* Ba2 O6 Sr1 in C2/m: r²SCAN net magnetic moment 0.00 μB per atom
* P4 Si1 Sn1 Zn2 in I-4: r²SCAN net magnetic moment 0.00 μB per atom
* B2 In1 O6 Tl1 in R32: HSE net magnetic moment 0.00 μB per atom
* Ag2 Ca1 Eu2 in R-3: BEEF-vdW net magnetic moment 3.01 μB per atom
* Bi1 Lu2 S6 Sc1 in C2/m: r²SCAN+rVV10 net magnetic moment 0.00 μB per atom
* Ba2SnWO6 in P21/c: r²SCAN net magnetic moment 0.00 μB per atom
* Sr2InO3Cl in P4/nmm: r²SCAN+rVV10 net magnetic moment 0.00 μB per atom
* Ga1 Mg2 Se12 Zn9 in Pm: r²SCANh net magnetic moment 0.00 μB per atom
* B1 Co3 Ge3 Ni2 in P6_3/mcm: r²SCAN net magnetic moment 0.00 μB per atom
* Ir2 Mg1 in P6_3/mmc: r²SCAN net magnetic moment 0.00 μB per atom
* Tl3Hg2Nb3O14 in R-3m: r²SCAN net magnetic moment 0.00 μB per atom
* Cu2 O3 Si1 in Pnma: r²SCAN net magnetic moment 0.00 μB per atom
* Ac4 Co3 O12 W1 in P2_1/c: r²SCAN+U net magnetic moment 0.00 μB per atom
* Ru3Ge in P4/mmm: r²SCAN net magnetic moment 0.00 μB per atom
* Au1 Cu1 Ga2 O4 in P-6m2: r²SCAN net magnetic moment 0.00 μB per atom
* Cs5 Ge3 in C2: r²SCAN net magnetic moment 0.00 μB per atom
* C8 Mg4 Ta5 in Immm: r²SCAN (remark: the magnetic order is undecided) net magnetic moment 0.04 μB per atom
* RbCaAl3Si5O16 in P-1: r²SCAN+rVV10 net magnetic moment 0.00 μB per atom
* Mg1 O7 Ti3 in P-1: r²SCAN net magnetic moment 0.00 μB per atom
* CuI (copper monoiodide) in Cmcm: optB86b-vdW net magnetic moment 0.00 μB per atom
* Sb7Te in R3m: r²SCAN+rVV10 net magnetic moment 0.00 μB per atom
* Ge1 Li2 Mg1 Se4 in Pmn2_1: r²SCAN+rVV10 net magnetic moment 0.00 μB per atom
* Hf3 N4 Na2 in R-3m: r²SCAN net magnetic moment 0.00 μB per atom
* Ge1 K2 Mg1 in Cmcm: r²SCANh net magnetic moment 0.00 μB per atom